tetragonal TiV2W5 [I4/mmm, #139] | r2SCAN | volume per atom: 15.1 Å^3/atom